When the Al-Ti pair (AlHf–TiHf) in monoclinic HfO2 (P2_1/c, No. 14) (charge 0, spin 1/2, about C1 symmetry, nucleus: O with 1 Ti at 1.89 Å and 2 Hf at 2.12 to 2.21 Å, 2.65 Å from the atom with the most spin) is calculated with r²SCAN on HSE06 geometries (remark: a lower, rearranged state exists; in a test radical the isotropic part was over 25% off the all-electron value), the isotropic ¹⁷O hyperfine coupling a is -12.1 MHz and the axial ¹⁷O hyperfine coupling b (A∥ = a + 2b) is -9.33 MHz.

We ran r2SCAN on Au_{i} diffusion in nickel silicide (Ni3Si) (Pm-3m, No. 221) and found that its Bader charge of Au (in the lowest state) is -0.60 e, its magnetic moment of Au (in the lowest state) is 0 μB, its relaxation volume (in the lowest state) is 26.3 Å³, its shortest Au-Ni distance (in the lowest state) is 2.55 Å and its shortest Au-Si distance (in the lowest state) is 2.62 Å.

We ran LAK on r²SCAN geometries on an O atom (bonded to 2 In and 1 Ga; 3.11 Å from the defect) at an O vacancy holding two H (charge 0; as two H on metals; the missing O was bonded to 4 In; nearest metals In at 2.1 Å, In at 2.2 Å, In at 2.4 Å, In at 2.6 Å and In at 3.8 Å) in amorphous In-Ga-Zn-O (In:Ga:Zn = 3:1:1) (remark: such values missed their lab check; a learned potential made the glass; the structure isn't a minimum in HSE06) and found that its quadrupole coupling C_Q of ¹⁷O is 4.01 MHz.

When an In atom (with a share of the trapped electrons; neighbours O at 2.13, 2.25 and 2.27 Å; nearest metal Zn at 3.07 Å; 2.42 Å from the defect) at interstitial H (charge -1; as a hydroxyl; nearest metals In at 2.4 Å, Zn at 2.5 Å, Zn at 2.5 Å, In at 2.6 Å and Zn at 3.4 Å) in amorphous indium zinc oxide with an atomic In:Zn ratio of 1:2 is calculated with LAK on r²SCAN geometries (remark: such values missed their lab check, which had only other elements; a learned potential made the glass; it may ionize in a larger cell; metals trap two of the electrons, and in HSE06 such forms are almost never as stable as charge +1), the quadrupole coupling C_Q of ¹¹⁵In is -304 MHz and the field-gradient asymmetry η is 0.42.

We ran HSE06 on B on Ga's site next to Ga on As's site in zinc-blende GaAs (F-43m) (in its lowest form at each charge) and found that its lowest principal value of the elastic dipole (positive if it expands the crystal) (charge +1, Fermi level at the valence band top) is -7.9 eV, its middle principal value of the elastic dipole (positive if it expands the crystal) (charge +1, Fermi level at the valence band top) is -7.2 eV and its highest principal value of the elastic dipole (positive if it expands the crystal) (charge +1, Fermi level at the valence band top) is 1.2 eV.

We ran r2SCAN on an O atom (bonded to 2 In, 1 Ga and 1 Zn; 2.78 Å from the defect) at an O vacancy with one H 3.5 Å away (charge -1; as H on metal; the missing O was bonded to 1 In and 3 Zn; the metals nearest to the vacant site are In at 1.6 Å, In at 1.8 Å, Zn at 2.0 Å, Zn at 3.6 Å and In at 3.9 Å) in amorphous InGaZnO4 quenched at 270 K/ps (remark: not checked against measurements; a learned potential made the glass; metals trap two of the electrons, and in HSE06 such forms are almost never as stable as charge +1; includes a lasting rearrangement of the glass; without the cell's charged background, about 0.2 eV higher per unit of positive charge; with the core hole its sign may differ) and found that its initial-state O 1s binding-energy shift (relative to its element's mean in the defect-free film) is 0.27 eV and its initial-state O 1s binding-energy shift (relative to the same atom without the defect) is 0.27 eV.

When an O atom (bonded to 1 In, 1 Ga and 1 Zn; 3.55 Å from the defect) at interstitial H (charge -1; as a hydroxyl; nearest metals In at 2.6 Å, In at 2.7 Å, In at 2.7 Å, In at 2.7 Å and In at 2.7 Å) in amorphous In-Ga-Zn-O (In:Ga:Zn = 4:1:1) is calculated with HSE06 on r²SCAN geometries (remark: such values missed their lab check; a learned potential made the glass; the structure isn't a minimum in HSE06; it may ionize in a larger cell; metals trap two of the electrons, and in HSE06 such forms are almost never as stable as charge +1), the quadrupole coupling C_Q of ¹⁷O is 4.31 MHz.

When the reaction Si-O + H2S → Si-SH + H-O of one molecule with one Si-O bond in amorphous SiOCN with 11% H (modelled as Si40O40N18C10H14) (at one 1.68 Å bond picked for a low product, with the attacked Si bonded to 2 O, 1 N and 1 C, and the leaving O to 2 Si at an angle of 153° to the bond) is calculated with PBE0-D3(BJ) on r²SCAN+rVV10 geometries (remark: barely checked against measurements; the glass is a bond-switching model; probably about 0.2 eV too low, to judge by coupled cluster on molecules), the transition-state energy (relative to the free gas and the empty glass) is 1.37 eV and the activation barrier (from the molecule's lowest state beside the bond) is 2.03 eV.

We ran PBEsol on HSE06 geometries on Ni on Al's site in alpha-Al2O3 (R-3c) (charge 0, spin 1/2, about C1 symmetry, nucleus: Ni with 6 O at 1.87 to 2.01 Å, part of the defect and with the most spin) (remark: transition-metal guests' couplings missed their lab check; much of the isotropic part may be the PAW potential's error; the orbital term is left out, and may be large) and found that its isotropic ⁶¹Ni hyperfine coupling a is 58.3 MHz.

We ran r²SCAN+rVV10 on r²SCAN geometries on brittle cleavage along a (100) sheet of S solutes occupying Cu lattice sites in Cu (Fm-3m, No. 225) (S areal density 3.92 nm⁻², i.e. 1 per 4 in-plane primitive cells, uncharged cell, interlayer spacing 1.79 Å at the cut) (remark: not checked against measurements) and found that its relaxed work of separation (both faces together) is 3.14 J/m².

When Ba on Al's site in Ga3AlP4 (P-43m) (an ordered alloy) is calculated with DD-RSH-CAM (remark: this method missed its lab check), the transition level above valence band (+1/0) is 0.47 eV, the transition level below conduction band (+1/0) is 1.90 eV, the transition level above valence band (0/-1) is 0.98 eV and the transition level below conduction band (0/-1) is 1.39 eV.

We ran DD-PBE0 on HSE06 geometries on the Si-Ti pair (SiZr–TiZr) in monoclinic ZrO2 (P2_1/c, No. 14) (charge -1, spin 1/2, about C1 symmetry, nucleus: Zr with 7 O at 2.07 to 2.25 Å, 3.37 Å from the atom with the most spin) (remark: not checked against measurements) and found that its quadrupole coupling eQVzz/h of ⁹¹Zr is -25.5 MHz.

When SrTiO3 in the cubic Pm-3m structure with 1.23% of the O atoms replaced by F (6.2×10²⁰ cm⁻³) (neutral dopants on a regular lattice, r2SCAN cell of the dopant-free crystal, SOC off) is calculated with LAK on r²SCAN geometries (remark: not checked against measurements; forms that distort the whole host were lower), the Fermi level above the conduction band edge is 0.107 eV.

When the dissociation of adsorbed CH3OH into adsorbed CH3 and adsorbed OH on Mo(321) bearing 1.8 acetylacetonate ligands per nm² (1.67 nm² cell, acac: acetylacetonate) is calculated with rev-vdW-DF2 (remark: not checked against measurements; the layer has a lower arrangement that the search missed), the reaction energy (each species adsorbed separately) is -2.21 eV.

We ran r2SCAN on an O atom (bonded to 3 Ga; 3.93 Å from the defect) at an O vacancy holding one H (charge +1; as H on metal; the missing O was bonded to 3 Ga; nearest metals Ga at 1.9 Å, Ga at 2.0 Å, Ga at 2.1 Å, Ga at 3.0 Å and Ga at 3.5 Å) in amorphous Ga-Zn oxide (Ga:Zn = 5:1) (remark: such values missed their lab check; a learned potential made the glass) and found that its quadrupole coupling C_Q of ¹⁷O is 5.02 MHz and its field-gradient asymmetry η is 0.43.

When randomly placed Cu atoms on Ir sites in Ir (Fm-3m) (5.8 per 100 lattice sites) is calculated with r²SCAN on PBEsol geometries, the rough share of the projected density of states at the Fermi level (on Ir) is 97 % and the rough share of the projected density of states at the Fermi level (on Cu) is 3 %.

When α-In2Se3-prototype monolayer AlGaSeTe2 (top to bottom Te-Ga-Se-Al-Te) (relative to the polar form with its fourfold metal at the bottom, AbCaB form (both metals sixfold, middle anion centred), own relaxed lattice) is calculated with r2SCAN (remark: not checked against measurements; the gap closes away from the polar form, so it's sensitive to the k-mesh; the polar form is unstable), the energy relative to the polar form is 447.52 meV per 5-atom cell.

When Ce-substituted Pca2₁ ZrO2, 6.25% of cation sites ((001) epitaxial film, biaxial strain of +2%, alloy modelled by one Zr30Ce2O64 SQS, spatially uniform switching by oxygen transit through the metal planes, via Pbcm) is calculated with HSE06 on r²SCAN+rVV10 geometries, the calculated band gap (at the transition state) is 3.61 eV.

We ran r²SCAN+rVV10 on the reaction Si-O + CH3OH → Si-OCH3 + H-O of one molecule with one Si-O bond in OSG (SiCOH) with a Si-CH2-Si to Si-O-Si ratio of 1:3 (Si32C16O48H32 cell) (at the TS for a typical Si–O bond with length 1.62 Å and Si–O–Si angle 133°, attacked Si having 3 O and 1 C neighbors, leaving O having 2 Si) (remark: the glass is a bond-switching model; the highest of 2 saddles) and found that its imaginary wavenumber with the rest of the glass held still is 197 cm-1, its distance from the attacked Si to the leaving O is 1.92 Å, its distance from the attacked Si to the molecule's O is 1.83 Å, its distance from the molecule's O to the transferred H is 1.47 Å and its distance from the leaving O to the transferred H is 1.03 Å.

When the reactant complex of the gas-phase protolysis VCl4 + CH3CH(CH3)OH → V(CH3CH(CH3)O)Cl3 + HCl (doublet) is calculated with PW6B95-D3(BJ)//ωB97X-D3(BJ) (remark: not checked against measurements), the enthalpy at 298 K relative to the separated reactants is -52.3 kJ/mol.

We ran r2SCAN on an O atom (bonded to 1 In and 3 Ga; 3.62 Å from the defect) at an O vacancy holding one H (charge -1; as H on metal; the missing O was bonded to 2 Ga; nearest metals Ga at 1.4 Å, Ga at 1.7 Å, Ga at 2.6 Å, In at 2.9 Å and In at 3.5 Å) in amorphous indium gallium oxide with an atomic In:Ga ratio of 1:2 (remark: such values missed their lab check; a learned potential made the glass; metals trap two of the electrons, and in HSE06 such forms are almost never as stable as charge +1) and found that its quadrupole coupling C_Q of ¹⁷O is 2.30 MHz and its field-gradient asymmetry η is 0.44.

When the 16-formula-unit cell of α-PbO2-phase TiO2 containing 1 Nd and 1 Ta in place of Ti atoms (relaxed to zero stress, lowest-energy configuration sampled) is calculated with PBEsol (remark: the same calculation in r2SCAN+rVV10 missed its lab check; the rutile cell is partly reconstructed; the rutile cell can't hold a distortion that may lower it; the α-PbO2-type cell is partly reconstructed; these methods wrongly put other TiO2 phases below rutile; the α-PbO2-type cell's phonons weren't tested), the energy relative to the rutile phase is -58.8 meV per formula unit.

We ran HSE06 on oxygen vacancy (V_O) in the vicinity of the SiO2/Si(111) interface (d = 2.2 Å from interface 2 into a-SiO2, local coordination 2 × Si) (remark: one site in one model; the carrier is trapped on other atoms nearby; its rebonding leaves an atom further out short of a bond; this method missed its lab check) and found that its effective correlation energy U (charge +1) is -1.00 eV.

When B on O's site in ZrSiO4 (I41/amd) is calculated with HSE06 (remark: the carriers may be the host's own; a charge may not be stable; the host's gap may be too narrow), the transition level above valence band (-2/-3) is 5.83 eV and the transition level below conduction band (-2/-3) is 0.63 eV.